* monoclinic HfO₂, tungsten replacing hafnium (W_Hf), charge -2, spin 1, about C1 symmetry, nucleus: O with 2 Hf at 2.01 to 2.04 Å and 1 W at 2.05 Å, 2.05 Å from the atom with the most spin: HSE06 hybrid DFT (remark: this charge is never the stable one) ¹⁷O Fermi contact term -3.06 MHz, uniaxial hyperfine constant b of the oxygen-17 nucleus (A∥ = a + 2b) 3.78 MHz, e²qQ/h for ¹⁷O 1.91 MHz, EFG asymmetry (V_xx − V_yy)/V_zz 0.87, integrated spin magnetization in the atom's Voronoi volume 0.094 electrons, integrated s spin density inside the atomic PAW sphere 0.001 electrons
* gas-phase dissociation BMe3(AsH3) → BMe2(AsH3) + CH3: B2GP-PLYP-D3(BJ)//ωB97X-D3(BJ) (remark: not checked against measurements) bond dissociation energy D_0 3.91 eV
* decomposition of adsorbed CCHCO to adsorbed CHC and adsorbed CO on the Ru(10-15) surface: rev-vdW-DF2 (remark: this method missed its lab check) activation energy from the adsorbed reactant 0.21 eV
* the aqueous cleavage of the Si-Si bond of Si(OH)3-SiH2OH (a cluster model of silicon) by HF, 3 further explicit waters, etchant at 1 mol/L, associative path: DLPNO-CCSD(T)/CBS//B3LYP-D4 plus ωB97M-V/SMD solvation (remark: this method missed its lab check) activation free energy at 25 °C (largest rise from the reactants or any earlier minimum) 91.6 kJ/mol, log10(k_Eyring/s⁻¹) per bond at 25 °C with 1 mol/L etchant -3.2
* alpha-quartz SiO2 (space group P3221), Ge on Si's site, charge -1, spin 1/2, about C1 symmetry, nucleus: Si with 4 O at 1.60 to 1.64 Å, 2.97 Å from the atom with the most spin: r2SCAN on HSE06 geometries (remark: a lower, rearranged state exists) integrated spin magnetization in the atom's Voronoi volume 0.003 electrons
* gas-phase dissociative electron attachment e⁻ + Rh(allyl)(CO) → Rh(CO) + allyl⁻: CCSD(T)//ωB97X-D3(BJ) (remark: not checked against measurements) 0 K thermochemical limit for the reaction 2.59 eV
* cluster of 2 Pt atoms on graphene, lowest-energy 2D structure, lying flat: r2SCAN+rVV10 shortest Pt-Pt distance in the cluster 2.60 Å, minimum distance to surface C atoms 2.06 Å, net Bader charge of the cluster 0.06 e, μ_spin(cluster), Hirshfeld 0.0 μB, cluster adhesion energy referenced to the unrelaxed gas-phase cluster in its supported shape (positive means bound) 1.67 eV
* bixbyite In2O3 (space group Ia-3), Li on In's site, on the In site with 6 O neighbours at a mean 2.19 Å, net spin 1 μB at charge +1 and 0 μB at charge 0: HISS (remark: the same atoms are lower as another defect; such values missed their lab check) FWHM at 0 K of the luminescence from electron capture by a centre of charge +1 0.50 eV
* HfO₂ with the monoclinic P21/c structure, Pb acceptors on 6.25% of the cation sublattice, O-site vacancies (3.12%) providing charge compensation, stress-free, Hf₃₀Pb₂O₆₂ SQS supercell, one configuration: DFT (PBEsol) (remark: not checked against measurements) ε_∞ (mean) 5.13
* Y-doped wurtzite Al₀.₇₅Sc₀.₂₅N with Y on 12.5% of cation sites, fully relaxed, one Al₃₀Sc₁₂Y₆N₄₈ SQS, uniform switching through the layered hexagonal (P6_3/mmc) structure: HSE06 on r2SCAN+rVV10 geometries (remark: not checked against measurements) polarization reversal barrier 112.9 meV per formula unit
* gas-phase dissociation ZnCpEt → ZnCp + C2H5: PBE0-D3(BJ)//ωB97X-D3(BJ) (remark: not checked against measurements) bond dissociation energy D_0 2.69 eV
* amorphous InGaZnO₄ cooled from the melt at 270 K/ps, O atom (bonded to 2 In and 1 Ga; 3.95 Å from the defect) at interstitial H (charge -1; as H on metal; nearest metals Zn at 1.7 Å, In at 1.8 Å, Zn at 2.9 Å, Ga at 3.2 Å and In at 3.4 Å): r2SCAN meta-GGA (remark: not checked against measurements; a learned potential made the glass; usually not the lowest form at this charge; includes a lasting rearrangement of the glass; without the cell's charged background, about 0.2 eV higher per unit of positive charge; with the core hole its sign may differ) initial-state contribution to the O 1s binding energy shift from the average over O atoms in the defect-free film 0.01 eV, defect-induced initial-state shift in the O 1s binding energy of the same atom 0.04 eV
* N in place of one Ti atom 0.2 Å below the TiN(100) surface, N relaxes off the site: BEEF-vdW on rescaled rev-vdW-DF2 geometries (remark: the same calculation in rev-vdW-DF2 missed its lab check on pure metals; metastable, as the impurity lies over 1 eV lower away from the site; reference state: run without spin, though it may be magnetic) energy of the impurity at this site relative to the same kind of site 4.2 Å deep (negative means more stable here) -0.83 eV
* β-Si₃N₄(0001) with 6.0 NH₂/nm² and 6.0 NH/nm², band of the N-H stretch of hydrogen-bonded NH bonded to two Si (the lower in wavenumber of 2 such; one mode per cell) at the reacting site after the step N-H* + SiMe3Cl → N-SiMe2Cl* + CH4, 1.5 nm² surface cell: DFT (PBEsol) (remark: the product may have lower forms) average bond length for the stretching mode 1.052 Å
* ligand redistribution Rh(CH₂CHCH₂)₃(g) + AlI₃(g) → Rh(CH₂CHCH₂)₂I(g) + Al(CH₂CHCH₂)I₂(g): ωB97M-V//ωB97X-D3(BJ) Eckart tunneling correction factor for the highest transition state at 100 °C 1, Eckart tunneling correction factor for the highest transition state at 200 °C 1, Eckart tunneling correction factor for the highest transition state at 300 °C 1, Eckart tunneling correction factor for the highest transition state at 400 °C 1
* YRh3B2 (space group P6/mmm), r2SCAN structure: DFT (PBEsol) Sharvin conductance per unit area through the (0001) plane 0.974 ×10¹⁵ S/m², Sharvin conductance per unit area through the (10-10) plane 0.333 ×10¹⁵ S/m², Sharvin conductance per unit area through the (11-20) plane 0.336 ×10¹⁵ S/m², Sharvin conductance per unit area through the (10-11) plane 0.833 ×10¹⁵ S/m²